Simulation summary

| compound | space group | method | DOS within ~0.2 eV of E_F [states/eV per atom] |
|---|---|---|---|
| zirconium titanium carbide ZrTi2C3 | I4/mmm | r2SCAN+SOC | 0.125 |